First-principles data

Q: What does r²SCAN+rVV10 give for Ga2GeTe(001) (I-42d, No. 122) (terminated by half a layer of Ga over GeTe)?
A: The surface energy is 0.92 J/m².

Task: estimate the r²SCAN result for Mn5GeB2(001) (I4/mcm, No. 140) (terminated by half a layer of Ge over 2 Mn).
Answer: surface energy 1.59 J/m²

Task: estimate the r²SCAN result for the (111) surface of NdRh3C (Pm-3m) (ending in half a plane of C over NdRh3).
Answer: surface energy 1.62 J/m²

Task: estimate the r²SCAN+rVV10 result for Sc2GeTe4(20-1) (C2/m, No. 12) (terminated by Te over Sc).
Answer: surface energy 0.41 J/m²

Task: estimate the r²SCAN result for V3SiC(100) (Pnma, No. 62) (terminated by V (out of VC) over V, C (out of VC) and Si).
Answer: surface energy 3.45 J/m²

Task: estimate the r²SCAN result for BaSi6ON8(110) (Imm2, No. 44) (terminated by half a layer of Ba over N).
Answer: surface energy 1.89 J/m²

Task: estimate the r²SCAN+U result for the (110) facet of manganese chromate (MnCrO4) (Cmcm, No. 63) (terminated by O over Cr and 2 O).
Answer: surface energy 0.72 J/m²

Q: What does r²SCAN give for Co2ZnGa(101) (I4/mmm, No. 139) (terminated by half a layer of Zn over Co)?
A: The surface energy is 2.06 J/m².

Task: estimate the r²SCAN result for cubic Laves phase lanthanum dialuminide(100) (terminated by half a layer of Al over La).
Answer: surface energy 1.24 J/m²

Task: estimate the r²SCAN result for La5Sn3O(101) (I4/mcm, No. 140) (terminated by half a layer of La over Sn).
Answer: surface energy 0.90 J/m²

Task: estimate the r²SCAN+rVV10 result for C2H3ClCuN(001) (Pnma, No. 62) (terminated by 2 H over C).
Answer: surface energy 0.16 J/m²

Q: What does r²SCAN give for Sc2Pt(101) (Pnma, No. 62) (terminated by Pt over Sc)?
A: The surface energy is 1.48 J/m².

Task: estimate the r²SCAN result for Fe7Co(11-20) (R-3m, No. 166) (terminated by Fe7Co over Fe7Co).
Answer: surface energy 2.57 J/m²

Task: estimate the r²SCAN result for LiLa4CuO8(131) (Cmmm, No. 65) (terminated by half a layer of O over 2 La).
Answer: surface energy 1.16 J/m²

Q: What does r²SCAN give for the (100) surface of MgHfRhIn (P4mm) (ending in half a plane of RhIn over MgHf)?
A: The surface energy is 1.57 J/m².

Task: estimate the r²SCAN result for NaNb6O15F(010) (Amm2, No. 38) (terminated by Nb2O3 over O).
Answer: surface energy 0.89 J/m²

Q: What does r²SCAN give for Ti4AlBi2(101) (I4/mcm, No. 140) (terminated by Ti over Bi)?
A: The surface energy is 1.27 J/m².

Task: estimate the r²SCAN result for α-calcium borohydride(001) (Fddd, No. 70) (terminated by 2 H over BH2).
Answer: surface energy 0.21 J/m²

Task: estimate the r²SCAN result for the (010) surface of Ca2Ga2O5 (Ima2) (ending in half a plane of O over O).
Answer: surface energy 1.36 J/m²

Q: What does r²SCAN+rVV10 give for the (001) surface of Sc3Sb2Te (Immm) (ending in half a plane of ScTe over Sb)?
A: The surface energy is 0.91 J/m².

Task: estimate the r²SCAN result for Ba3SrBiO6(10-11) (R-3, No. 148) (terminated by half a layer of Bi over O and BaO).
Answer: surface energy 0.70 J/m²

Task: estimate the r²SCAN result for the (10-14) surface of SiB6 (R-3m) (ending in B over 2 B).
Answer: surface energy 1.57 J/m²

Task: estimate the r²SCAN+U result for the (010) facet of manganese selenite (MnSeO3) (P21/c, No. 14) (terminated by Se (out of SeO) over half a layer of Mn2O4, O (out of SeO), O, Mn, O, SeO, SeO, O, Mn, O and SeO).
Answer: surface energy 0.37 J/m²

Task: estimate the r²SCAN result for the (10-1) surface of Sc6GeTe3Se2 (C2/m) (ending in Sc over 2 Sc).
Answer: surface energy 0.52 J/m²